Simulation summary

r2SCAN gives Ba3Ni7Al2 (R-3m) a resistivity times mean free path along worst axis of 23.5 ×10⁻¹⁶ Ω m².
r2SCAN gives Hf2Pd3Cu (P4mm) a resistivity times mean free path along worst axis of 28.3 ×10⁻¹⁶ Ω m².
r2SCAN predicts that La5Au3Al17 (I4mm) has a resistivity times mean free path along worst axis of 65.6 ×10⁻¹⁶ Ω m².
r2SCAN predicts that HfNb (Imma) has a resistivity times mean free path along worst axis of 11.5 ×10⁻¹⁶ Ω m².
r2SCAN predicts that Y2PtGa2 (C2/m) has a resistivity times mean free path along worst axis of 55.3 ×10⁻¹⁶ Ω m².
r2SCAN predicts that La5AgAl4 (P4/mmm) has a resistivity times mean free path along worst axis of 55.6 ×10⁻¹⁶ Ω m².
r2SCAN gives Ti3Rh2 (P4/mmm) a resistivity times mean free path along worst axis of 25.0 ×10⁻¹⁶ Ω m².
r²SCAN+rVV10 predicts that Y2SnSe (R-3m) has a resistivity times mean free path along worst axis of 53.9 ×10⁻¹⁶ Ω m².